Computed values

## an O vacancy with added H near the interface of amorphous Al2O3 on amorphous InGaZn4O7, 1.9 Å into the amorphous Al2O3 from interface 1
HISS results
remark: one site in one model; shallow levels aren't counted; the passivant doesn't stay bonded at the defect
stable charge state q for any E_F in the a-InGaZn4O7 gap: 3 e